DFT results

orthorhombic Zr2Ni2ZnGe (Amm2), -2% axial strain in the [010] direction by DFT-PBE → net spin moment 0.1 μB/atom
trigonal CrMoN2 (P-3m1), (10-10) biaxial strain, ε = +1% by DFT-PBE (remark: doubtful) → V/N 9 Å3/atom
trigonal Cu2FeSSe2 (P3m1), +2% axial strain in the [11-20] direction by DFT-PBEsol → lattice parameter a 3.745 Å, cell length c 17.11 Å, ρ 5.871 g cm⁻³, average distance from each atom to its closest neighbor 2.287 Å, shortest S–neighbor distance in the first coordination shell 2.202 Å, distance from S to its farthest first-shell neighbor 2.491 Å
Cd2AsI (R3m) by PET-OMat-S (machine-learned potential) → V/N 36 Å3/atom
HfTa2NbC4 (Cmmm), +3% uniaxial strain along [100], other dimensions held by PET-OMat-S (machine-learned potential) → strain energy Es 15.92 meV/atom, uniaxial stress (tension positive) 14.26 GPa
CsCl-type ScAl, (001) biaxial strain, ε = -0.5% by MACE-MPA-0 (machine-learned potential) (remark: without LO-TO splitting) → highest-frequency Γ mode without LO–TO splitting 281 cm-1
VSe2, freestanding sheet, at the lattice parameters of VS2 by DFT-PBE → work function φ 4.9 eV
tetragonal MgSn5O6 (P4mm), (001) biaxial strain, ε = +0.8% by SevenNet-0+D3(BJ) (machine-learned potential) → strain energy Es 1.020 meV/atom, half-trace of the in-plane stress tensor (compression negative) 1.156 GPa